First-principles data

Task: estimate the PBE+D3(BJ) result for ScSbSe3 [R3m].
Answer: C33 58.71 GPa, C44 22.25 GPa and isotropic Poisson ratio (VRH) 0.241

Task: estimate the PBEsol result for AgHf2 [I4/mmm].
Answer: atomic volume 20 Å3/atom